Within HISS, N_O in a-InGaZnO4 (cooling rate 270 K/ps) (n-type limit (EF at the CBM), ½N2 and ½O2 reservoirs, O site with pre-defect bonds Ga–O 1.87 and 1.92 Å, In–O 2.18 Å, Zn–O 2.22 Å) (remark: a learned potential made the glass; not checked against measurements, and a related check on crystals missed; one site in one model; may include the glass's own relaxation; includes a lasting rearrangement of the glass) is found to have a formation energy (charge -1) of 3.03 eV.
A C atom (in C3H9Si; bonded to 3 H and Si; one of 3 alike) of reacted SiMe3Cl (split into C3H9Si (on O) and Cl (on Ga)) on bare (010) β-Ga2O3 (at a coverage of 0.73/nm²) was studied in PBEsol ΔSCF on r²SCAN+rVV10 geometries (remark: not checked against measurements; the surface is metastable, as it has a lower form; other products may be lower), where its core-level C 1s binding-energy shift (relative to C bonded to 3 H and Si in gaseous SiMe3Cl) equals -0.38 eV.